Simulation summary

4H-SiC (space group P63mc), Ga on Si's site next to Mg on Si's site, 4H polytype, charge -1, spin 1, on the hexagonal site of Si and the quasi-cubic site of Si, about C1 symmetry, nucleus: Si with 4 C at 1.85 to 1.89 Å, 5.02 Å from the atom with the most spin by PBEsol on HSE06 geometries (remark: the ground state is unsure; the isotropic part lacks core polarization) => ²⁹Si Fermi contact term 8.00 MHz, silicon-29 dipolar hyperfine coupling constant (A∥ − A_iso)/2 0.04 MHz